{"compound": "Ti₃Cu₂", "space_group": "I4/mmm", "method": "PET-OMat-S (machine-learned potential)", "isotropic shear modulus μ (Hill approximation) [GPa]": 49.73, "Young's modulus E in the Hill approximation [GPa]": 131.0, "elastic stiffness constant C11 [GPa]": 152.8, "elastic stiffness constant C12 [GPa]": 105.0, "elastic stiffness constant C13 [GPa]": 101.7, "elastic stiffness constant C33 [GPa]": 152.8}
{"compound": "NaZnSb", "space_group": "F-43m", "method": "MACE-MPA-0 (machine-learned potential)", "isotropic shear modulus μ (Hill approximation) [GPa]": 6.13, "Young's modulus E in the Hill approximation [GPa]": 17.30, "elastic stiffness constant C11 [GPa]": 48.40, "elastic stiffness constant C12 [GPa]": 23.92, "elastic stiffness constant C44 [GPa]": 3.71, "Poisson's ratio (Voigt–Reuss–Hill average)": 0.410}
{"compound": "TaNb₂C₂", "space_group": "Immm", "method": "PET-MAD-S 1.6 (machine-learned potential)", "isotropic shear modulus μ (Hill approximation) [GPa]": 108.3, "Young's modulus E in the Hill approximation [GPa]": 276.2, "Poisson's ratio (Voigt–Reuss–Hill average)": 0.275, "polycrystalline longitudinal sound velocity [km s⁻¹]": 5.937, "polycrystalline transverse sound velocity [km s⁻¹]": 3.307, "θ_D^el [K]": 465.0}
{"compound": "Cs₂CaMg₂S₄", "space_group": "C2/m", "method": "DFT (PBEsol)", "isotropic shear modulus μ (Hill approximation) [GPa]": 17.77, "Young's modulus E in the Hill approximation [GPa]": 44.41, "Poisson's ratio (Voigt–Reuss–Hill average)": 0.250, "polycrystalline longitudinal sound velocity [km s⁻¹]": 4.044, "polycrystalline transverse sound velocity [km s⁻¹]": 2.336}
{"compound": "Nb4SiGeC2", "space_group": "P-6m2", "method": "PET-OMat-S (machine-learned potential)", "isotropic shear modulus μ (Hill approximation) [GPa]": 109.4, "Young's modulus E in the Hill approximation [GPa]": 276.1, "elastic stiffness constant C11 [GPa]": 303.6, "elastic stiffness constant C12 [GPa]": 111.0, "elastic stiffness constant C13 [GPa]": 150.2, "elastic stiffness constant C33 [GPa]": 318.4}
{"compound": "MgAg₂GeS₄", "space_group": "I-4", "method": "PET-MAD-S 1.6 (machine-learned potential)", "isotropic shear modulus μ (Hill approximation) [GPa]": 15.01, "Young's modulus E in the Hill approximation [GPa]": 41.24, "elastic stiffness constant C11 [GPa]": 68.27, "elastic stiffness constant C12 [GPa]": 49.21, "elastic stiffness constant C13 [GPa]": 48.14, "elastic stiffness constant C33 [GPa]": 64.17}
{"compound": "BeSeO₄", "space_group": "I-4", "method": "MACE-MPA-0 (machine-learned potential)", "isotropic shear modulus μ (Hill approximation) [GPa]": 28.98, "Young's modulus E in the Hill approximation [GPa]": 67.52, "elastic stiffness constant C11 [GPa]": 78.12, "elastic stiffness constant C12 [GPa]": -11.76, "elastic stiffness constant C13 [GPa]": 27.17, "elastic stiffness constant C33 [GPa]": 70.94}
{"compound": "Rb2AuBr", "space_group": "R-3m", "method": "DFT (PBEsol)", "isotropic shear modulus μ (Hill approximation) [GPa]": 5.89, "Young's modulus E in the Hill approximation [GPa]": 15.27, "elastic stiffness constant C11 [GPa]": 19.77, "elastic stiffness constant C12 [GPa]": 6.78, "elastic stiffness constant C13 [GPa]": 10.39}
{"compound": "HgZn₃Se₂Te₂", "space_group": "Cm", "method": "Stillinger-Weber (force field)", "isotropic shear modulus μ (Hill approximation) [GPa]": 24.99, "Young's modulus E in the Hill approximation [GPa]": 66.14, "Poisson's ratio (Voigt–Reuss–Hill average)": 0.323, "polycrystalline longitudinal sound velocity [km s⁻¹]": 3.907, "polycrystalline transverse sound velocity [km s⁻¹]": 1.997, "θ_D^el [K]": 222.5}
{"compound": "CdZn₂SeTe₂", "space_group": "P2", "method": "DFT (PBEsol)", "isotropic shear modulus μ (Hill approximation) [GPa]": 25.03, "Young's modulus E in the Hill approximation [GPa]": 65.47, "Poisson's ratio (Voigt–Reuss–Hill average)": 0.308, "polycrystalline longitudinal sound velocity [km s⁻¹]": 3.758, "polycrystalline transverse sound velocity [km s⁻¹]": 1.979}
{"compound": "BaMg₂Cu₂", "space_group": "I4/mmm", "method": "MACE-MPA-0 (machine-learned potential)", "isotropic shear modulus μ (Hill approximation) [GPa]": 17.36, "Young's modulus E in the Hill approximation [GPa]": 44.71, "elastic stiffness constant C11 [GPa]": 49.47, "elastic stiffness constant C12 [GPa]": 24.00, "elastic stiffness constant C13 [GPa]": 28.63, "elastic stiffness constant C33 [GPa]": 56.67}
{"compound": "Ti₂TaNi", "space_group": "P4/mmm", "method": "PET-OMat-S (machine-learned potential)", "isotropic shear modulus μ (Hill approximation) [GPa]": 50.97, "Young's modulus E in the Hill approximation [GPa]": 137.4, "elastic stiffness constant C11 [GPa]": 223.5, "elastic stiffness constant C12 [GPa]": 98.65, "elastic stiffness constant C13 [GPa]": 132.5, "elastic stiffness constant C33 [GPa]": 177.6}
{"compound": "Cr₃WSi₈", "space_group": "C222", "method": "HSE06 hybrid DFT", "isotropic shear modulus μ (Hill approximation) [GPa]": 152.0, "Young's modulus E in the Hill approximation [GPa]": 373.4, "highest phonon frequency at q = 0 for the cell used in the calculation [cm⁻¹]": 504.1, "Poisson's ratio (Voigt–Reuss–Hill average)": 0.228, "polycrystalline longitudinal sound velocity [km s⁻¹]": 8.125, "polycrystalline transverse sound velocity [km s⁻¹]": 4.822}
{"compound": "TaRhZn2", "space_group": "P4mm", "method": "PET-OMat-S (machine-learned potential)", "isotropic shear modulus μ (Hill approximation) [GPa]": 46.53, "Young's modulus E in the Hill approximation [GPa]": 124.4, "elastic stiffness constant C11 [GPa]": 175.2, "elastic stiffness constant C12 [GPa]": 97.85, "elastic stiffness constant C13 [GPa]": 116.3, "elastic stiffness constant C33 [GPa]": 138.3}
{"compound": "Tl₃ClBr₂", "space_group": "P-3m1", "method": "PBEsol+SOC", "isotropic shear modulus μ (Hill approximation) [GPa]": 7.36, "Young's modulus E in the Hill approximation [GPa]": 19.87, "elastic stiffness constant C11 [GPa]": 32.23, "elastic stiffness constant C12 [GPa]": 14.40, "elastic stiffness constant C13 [GPa]": 20.04}
{"compound": "TiRh₄Al₃", "space_group": "I4/mmm", "method": "MACE-MPA-0 (machine-learned potential)", "isotropic shear modulus μ (Hill approximation) [GPa]": 77.83, "Young's modulus E in the Hill approximation [GPa]": 207.0, "elastic stiffness constant C11 [GPa]": 316.8, "elastic stiffness constant C12 [GPa]": 116.5, "elastic stiffness constant C13 [GPa]": 168.9, "elastic stiffness constant C33 [GPa]": 285.9}
{"compound": "SrSnO₃", "space_group": "Cmcm", "method": "r2SCAN meta-GGA", "isotropic shear modulus μ (Hill approximation) [GPa]": 79.83, "Young's modulus E in the Hill approximation [GPa]": 201.9, "Poisson's ratio (Voigt–Reuss–Hill average)": 0.265, "polycrystalline longitudinal sound velocity [km s⁻¹]": 6.271, "polycrystalline transverse sound velocity [km s⁻¹]": 3.547}
{"compound": "TiAgCo₄", "space_group": "F-43m", "method": "MACE-MPA-0 (machine-learned potential)", "isotropic shear modulus μ (Hill approximation) [GPa]": 70.77, "Young's modulus E in the Hill approximation [GPa]": 187.3, "elastic stiffness constant C11 [GPa]": 253.3, "elastic stiffness constant C12 [GPa]": 138.0, "elastic stiffness constant C44 [GPa]": 81.19, "Poisson's ratio (Voigt–Reuss–Hill average)": 0.323}
{"compound": "K₃InCl₆", "space_group": "R-3", "method": "DFT (PBEsol)", "isotropic shear modulus μ (Hill approximation) [GPa]": 6.16, "Young's modulus E in the Hill approximation [GPa]": 16.46, "elastic stiffness constant C11 [GPa]": 30.00, "elastic stiffness constant C12 [GPa]": 15.76, "elastic stiffness constant C13 [GPa]": 10.75, "elastic stiffness constant C33 [GPa]": 20.81}
{"compound": "Na₂LiO₉", "space_group": "Imm2", "method": "SevenNet-0 (machine-learned potential)", "remark": "doubtful: it relaxed to a cell whose proportions differ from the given one's by over 8%", "isotropic shear modulus μ (Hill approximation) [GPa]": 6.22, "Young's modulus E in the Hill approximation [GPa]": 17.22, "highest phonon frequency at q = 0 for the cell used in the calculation [cm⁻¹]": 928.0, "Poisson's ratio (Voigt–Reuss–Hill average)": 0.384, "polycrystalline longitudinal sound velocity [km s⁻¹]": 3.959, "polycrystalline transverse sound velocity [km s⁻¹]": 1.716}
{"compound": "WSn₃S₅Se₃", "space_group": "Pm", "method": "rVV10", "isotropic shear modulus μ (Hill approximation) [GPa]": 17.95, "Young's modulus E in the Hill approximation [GPa]": 45.52, "Poisson's ratio (Voigt–Reuss–Hill average)": 0.268}
{"compound": "Sn3S2I2", "space_group": "C2/m", "method": "PET-MAD-S 1.6 (machine-learned potential)", "isotropic shear modulus μ (Hill approximation) [GPa]": 10.72, "Young's modulus E in the Hill approximation [GPa]": 26.84, "highest phonon frequency at q = 0 for the cell used in the calculation [cm⁻¹]": 246.5, "Poisson's ratio (Voigt–Reuss–Hill average)": 0.253, "polycrystalline longitudinal sound velocity [km s⁻¹]": 2.634, "polycrystalline transverse sound velocity [km s⁻¹]": 1.516}
{"compound": "LiYPdPb", "space_group": "F-43m", "method": "BEEF-vdW", "isotropic shear modulus μ (Hill approximation) [GPa]": 30.22, "Young's modulus E in the Hill approximation [GPa]": 78.97, "elastic stiffness constant C11 [GPa]": 94.76, "elastic stiffness constant C12 [GPa]": 54.75, "elastic stiffness constant C44 [GPa]": 39.85, "Poisson's ratio (Voigt–Reuss–Hill average)": 0.307}
{"compound": "LiSi₂P₃", "space_group": "Imm2", "method": "DFT (PBEsol)", "isotropic shear modulus μ (Hill approximation) [GPa]": 32.02, "Young's modulus E in the Hill approximation [GPa]": 82.90, "Poisson's ratio (Voigt–Reuss–Hill average)": 0.295, "polycrystalline longitudinal sound velocity [km s⁻¹]": 6.916, "polycrystalline transverse sound velocity [km s⁻¹]": 3.732, "θ_D^el [K]": 466.6}